Hf0.5Zr0.5O2 with the monoclinic P21/c structure and dual cation substitution by Ge (3.12%) and Ce (3.12%) (σ = 0, single SQS configuration, Hf15Zr15GeCeO64) was studied in hybrid DFT (HSE06) (remark: not checked against measurements), where its computed band gap (counting any defect levels) equals 4.25 eV.
Within DFT-PBEsol, Pca2₁ Hf0.5Zr0.5O2 with 6.25% Al on cation sites and 3.12% F on anion sites (σ = 0, single SQS configuration, Hf15Zr15Al2O62F2) (remark: not checked against measurements) is found to have a computed band gap (counting any defect levels) of 4.07 eV.
wurtzite ZnO with Li on 8.33% of the cation sites and Y on 8.33% of the cation sites (stress-free, one quasi-random Zn40Li4Y4O48 cell, uniform polarization reversal through the layered hexagonal structure) was studied in HSE06 on r2SCAN+rVV10 geometries, where its computed band gap (at the transition state) equals 2.64 eV.
ZrSSe (S/Zr/Se, bottom to top) atop monolayer ZrS2, AbC AcB stacking (sites labeled bottom to top, uppercase for anions and lowercase for cations, strained to the same lattice parameter) was studied in optB86b-vdW (remark: not checked against measurements), where its computed band gap equals 0.50 eV.